Simulation summary

[r2SCAN meta-GGA] LaC6N9 (Cmcm), (021) surface, ending in N over 2 C, 2 N, N and 2 C, from the bulk band edges: conduction band minimum below the vacuum level = 3.28 eV